Calculated properties

At the phonons alone in PBEsol, at 300 K level, Ca2IrH6 [Fm-3m] shows an electron λ_mfp(300 K) of 13.9 nm. According to phonons alone in PBEsol, at 300 K, ThInTe [P4/nmm, tetragonal] has an electron λ_mfp(300 K) of 8.8 nm. At the phonons alone in PBEsol, at 300 K level, BiAu2Mg3 [P4/mmm, tetragonal] shows an electron λ_mfp(300 K) of 9.8 nm. At the phonons alone in PBEsol, at 300 K level, ZrNi2Al5 [I4/mmm] shows an electron λ_mfp(300 K) of 13.6 nm. According to phonons alone in PBEsol, at 300 K, CaNiSi3 [I4mm] has an electron λ_mfp(300 K) of 9.5 nm. At the phonons alone in PBEsol, at 300 K level, Al5Pt [I4/mcm, tetragonal] shows an electron λ_mfp(300 K) of 15.6 nm. According to phonons alone in PBEsol, at 300 K, TiAl3-type Ga3Nb has an electron λ_mfp(300 K) of 25.7 nm. According to phonons alone in PBEsol, at 300 K, YbAl2Ge2 [P-3m1] has an electron λ_mfp(300 K) of 18.6 nm. According to phonons alone in PBEsol, at 300 K, InCuPt2 [P4/mmm, tetragonal] has an electron λ_mfp(300 K) of 22.0 nm. According to phonons alone in PBEsol, at 300 K, FeSi-type BeAu has an electron λ_mfp(300 K) of 8.0 nm. According to phonons alone in PBEsol, at 300 K, SnZr2Sb3 [P-4m2, tetragonal] has an electron λ_mfp(300 K) of 7.6 nm. According to phonons alone in PBEsol, at 300 K, copper monoselenide [P4/nmm, tetragonal] has an electron λ_mfp(300 K) of 4.7 nm.